- WVS2Se2 (space group P3m1): rVV10 density of states within about 0.4 eV of the Fermi level 0.282 states/eV per atom, spin polarisation near the Fermi level -34.80 %, largest spin moment on one atom 0.808 μB
- Y8As3Te4Se (space group R-3m): GGA-PBEsol density of states within about 0.4 eV of the Fermi level 0.384 states/eV per atom
- Zr4Cu3AuAlGa3 (space group R3m): GGA-PBEsol density of states within about 0.4 eV of the Fermi level 0.213 states/eV per atom, shear modulus (Hill average) 59.74 GPa, Young's modulus (Hill average) 154.5 GPa, highest zone-centre vibration of the computed cell 320.1 cm⁻¹, energy of mixing from Zr4Au4AlGa3 and Zr4Cu4AlGa3 in the P-43m structure 11.47 meV/atom, Poisson's ratio (Hill average) 0.293
- Ti5Ru6Sb (space group Immm), neutral missing Ru atom (v_Ru) (next to 6 Ru, 1 Sb and 7 Ti), 24-atom cell: r²SCAN (remark: doubtful: the average over energy may be far from the value at the Fermi level itself, and can even change the other way) density of states within about 0.4 eV of the Fermi level 0.226 states/eV per atom
- Ag4GeSb3Te8 (space group R-3m), P at the Te position (P_Te) (next to 3 Ag and 3 Sb), 1 in 16: HISS density of states within about 0.4 eV of the Fermi level 0.240 states/eV per atom
- Sc3TiN4 (space group Cmmm), H at the N position (H_N) (next to 5 Sc and 1 Ti), 1 in 16: GGA-PBEsol density of states within about 0.4 eV of the Fermi level 0.233 states/eV per atom
- Ge3Bi2S6 (space group R3m), neutral native Bi interstitial (Bi_i), 33-atom cell: r2SCAN+SOC density of states within about 0.4 eV of the Fermi level 0.203 states/eV per atom
- Mg4In3 (space group P63/m), Si at the In position (Si_In), 16.7% Si: TM density of states within about 0.4 eV of the Fermi level 0.425 states/eV per atom